Computed values

| crystal | space group | system | functional | remark | isotropic ²⁷Al hyperfine coupling a [MHz] | axial ²⁷Al hyperfine coupling b (A∥ = a + 2b) [MHz] |
|---|---|---|---|---|---|---|
| w-AlN | - | complex formed by Si replacing Al and a N self-interstitial, charge +1, spin 1/2, about Cs symmetry, nucleus: Al with 5 N at 1.90 to 2.17 Å, 2.17 Å from the atom with the most spin | PBEsol on HSE06 geometries | the isotropic part lacks core polarization | -6.17 | 0.45 |
| α-Al2O3 | R-3c, rhombohedral | complex formed by Hf replacing Al and N replacing O, charge -1, spin 1/2, about C1 symmetry, nucleus: Al with 6 O at 1.85 to 2.00 Å, 3.46 Å from the atom with the most spin | PBEsol on HSE06 geometries | the isotropic part lacks core polarization | 5.07 | 1.20 |